Computed values

Within DFT (r2SCAN), La6Fe2Zn [Immm] is found to have a Fe–Fe nearest-neighbor distance of 2.27 Å, a closest La–Fe contact distance of 2.95 Å and a closest La–Zn contact distance of 3.18 Å. Fe4Si2Ti [#136] was studied in DFT (r2SCAN), where its closest Fe–Si contact distance equals 2.35 Å and its closest Ti–Si contact distance equals 2.75 Å. Within DFT (r2SCAN), CuNpS5Sr2 [#36] is found to have a closest Cu–S contact distance of 2.25 Å, a closest Np–S contact distance of 2.56 Å and a closest Sr–S contact distance of 2.92 Å. Be2H8K3Li [#164] was studied in DFT (r2SCAN), where its closest Be–H contact distance equals 1.43 Å, its closest Li–H contact distance equals 2.09 Å and its closest K–H contact distance equals 2.65 Å. MgTi3C [Pm-3m] was studied in DFT (r2SCAN), where its closest Ti–C contact distance equals 2.12 Å and its closest Mg–Ti contact distance equals 3.00 Å. Within DFT (r2SCAN), AgCaSr2 [#99] is found to have a closest Ca–Ag contact distance of 3.22 Å, a closest Sr–Ag contact distance of 3.41 Å and a Sr–Sr nearest-neighbor distance of 3.92 Å. MnNi6In [P4/mmm] was studied in DFT (r2SCAN), where its closest Mn–Ni contact distance equals 2.50 Å, its Ni–Ni nearest-neighbor distance equals 2.50 Å and its closest Ni–In contact distance equals 2.57 Å. Within r2SCAN+rVV10, Ba2Cu2Ga [#166] is found to have a closest Cu–Ga contact distance of 2.50 Å and a closest Ba–Cu contact distance of 3.07 Å. Within r2SCAN+rVV10, C14H16CdN10O8 [P-1] is found to have a closest O–H contact distance of 0.98 Å, a closest C–H contact distance of 1.08 Å, a closest C–O contact distance of 1.23 Å, a N–N nearest-neighbor distance of 1.31 Å, a closest C–N contact distance of 1.33 Å and a C–C nearest-neighbor distance of 1.38 Å. Within DFT (r2SCAN), AuBa2Ge2Zn [#187] is found to have a closest Au–Ge contact distance of 2.57 Å, a closest Zn–Ge contact distance of 2.57 Å and a closest Ba–Ge contact distance of 3.52 Å. Mn5P4Ti3 [#6] was studied in DFT (r2SCAN), where its closest Mn–P contact distance equals 2.31 Å and its closest Ti–P contact distance equals 2.53 Å. K2Se5U2 [#64] was studied in r2SCAN+rVV10, where its closest U–Se contact distance equals 2.84 Å and its closest K–Se contact distance equals 3.24 Å. Within r2SCAN+U, B2CeCrO6 [#148] is found to have a closest B–O contact distance of 1.38 Å, a closest Cr–O contact distance of 1.99 Å and a closest Ce–O contact distance of 2.44 Å. C10H6Cl2N2O2 [#14] was studied in r2SCAN+rVV10, where its closest C–H contact distance equals 1.08 Å, its closest C–N contact distance equals 1.29 Å, its closest C–O contact distance equals 1.37 Å and its closest C–Cl contact distance equals 1.81 Å. Br9Cd2Rb3Sr [#164] was studied in r2SCAN+rVV10, where its closest Cd–Br contact distance equals 2.71 Å, its closest Sr–Br contact distance equals 2.94 Å and its closest Rb–Br contact distance equals 3.73 Å. Within DFT (r2SCAN), Fr3KO8Te2 [#164] is found to have a closest Te–O contact distance of 1.81 Å, a closest K–O contact distance of 2.74 Å and a closest Fr–O contact distance of 2.92 Å. Within DFT (r2SCAN), Sn2Sr3Zn [#62] is found to have a closest Zn–Sn contact distance of 2.76 Å and a closest Sr–Zn contact distance of 3.30 Å. HfLa2N2Se2 [#139] was studied in DFT (r2SCAN), where its closest Hf–N contact distance equals 2.14 Å, its closest Hf–Se contact distance equals 2.73 Å and its closest La–N contact distance equals 2.76 Å. CSbV2 [#194] was studied in DFT (r2SCAN), where its closest V–C contact distance equals 2.07 Å and its closest V–Sb contact distance equals 2.83 Å. Within DFT (r2SCAN), HfO6RaTe [#163] is found to have a closest Te–O contact distance of 1.94 Å, a closest Hf–O contact distance of 2.09 Å and a closest Ra–O contact distance of 2.80 Å. Au12Cu3Mn [#123] was studied in DFT (r2SCAN), where its closest Cu–Au contact distance equals 2.82 Å, its Au–Au nearest-neighbor distance equals 2.83 Å and its closest Mn–Au contact distance equals 2.86 Å. Within DFT (r2SCAN), O3PuTl [#227] is found to have a closest Pu–O contact distance of 2.14 Å and a closest Tl–O contact distance of 2.84 Å. AgCaCl4Rb [#11] was studied in r2SCAN+rVV10, where its closest Ag–Cl contact distance equals 2.50 Å, its closest Ca–Cl contact distance equals 2.69 Å and its closest Rb–Cl contact distance equals 3.12 Å. Li4O6RuZr [#5] was studied in DFT (r2SCAN), where its closest Ru–O contact distance equals 1.99 Å, its closest Li–O contact distance equals 2.03 Å and its closest Zr–O contact distance equals 2.09 Å. CuLaSi3 [#65] was studied in DFT (r2SCAN), where its Si–Si nearest-neighbor distance equals 2.32 Å, its closest Cu–Si contact distance equals 2.35 Å and its closest La–Si contact distance equals 3.15 Å. Within r2SCAN+rVV10, C15H18N2O [#1] is found to have a closest H–N contact distance of 1.01 Å, a closest C–H contact distance of 1.08 Å, a closest C–N contact distance of 1.36 Å, a C–C nearest-neighbor distance of 1.38 Å and a closest C–O contact distance of 1.44 Å. InVSe2 [Cm] was studied in r2SCAN+rVV10, where its closest V–Se contact distance equals 2.48 Å and its closest In–Se contact distance equals 2.79 Å. Co3ZnZr2 [#166] was studied in DFT (r2SCAN), where its Co–Co nearest-neighbor distance equals 2.46 Å, its closest Co–Zn contact distance equals 2.54 Å and its closest Zr–Co contact distance equals 2.87 Å. Within DFT (r2SCAN), AgAu2In2 [P4/mbm] is found to have a closest Au–In contact distance of 2.78 Å and a closest Ag–Au contact distance of 2.88 Å. Within r2SCAN+rVV10, Cs2NbCl5F [I4mm] is found to have a closest Nb–F contact distance of 1.90 Å, a closest Nb–Cl contact distance of 2.40 Å and a closest Cs–Cl contact distance of 3.57 Å. C24H12Br2O6 [#2] was studied in r2SCAN+rVV10, where its closest C–H contact distance equals 1.07 Å, its C–C nearest-neighbor distance equals 1.36 Å, its closest C–O contact distance equals 1.36 Å and its closest C–Br contact distance equals 1.87 Å. CdCs2F5 [#123] was studied in DFT (r2SCAN), where its closest Cd–F contact distance equals 2.08 Å and its closest Cs–F contact distance equals 3.18 Å.